First-principles data

We ran r2SCAN meta-GGA on Si replacing As (Si_As) (next to 1 Al and 3 Ga) in Ga₃Al₂As₃Sb₂ in No. 8 (substitution level 1/9) and found that its lattice constant a is 13.77 Å, its cell parameter along the b axis is 4.129 Å, its unit-cell parameter c is 10.14 Å, its ⟨dNN⟩ (dopant site, 4-fold coordination) is 2.421 Å and its relative change in volume per atom is -0.214 %.